orthorhombic Al3GaN2AsSb in Pmm2, No. 25 by DFT (r2SCAN) (remark: doubtful: the cell and its end members may not have kept one structure) => mixing energy relative to Al4N2AsSb and Ga4N2AsSb in the Pmm2 structure -91.41 meV atom⁻¹